crystal & system & method & remark & magnitude of the vacuum-level step across the film [eV] \\
\hline
a free-standing (001) film of 10 cation layers cut from rutile (P42/mnm) TiO2 & 2×2 cell, with 4 × (O replaced by NH) on each face per 84 Å² cell & LDA on r2SCAN+rVV10 geometries & not checked against measurements; sensitive to the arrangement of H & 0.02 \\
unsupported 6-cation-layer (100) slab cleaved from ferroelectric o-ZrO2 (Pca21) & polar axis c, with 2 H2O taken up on each face per 26 Å² cell & r2SCAN on r2SCAN+rVV10 geometries & not checked against measurements; sensitive to the arrangement of H & 0.00 \\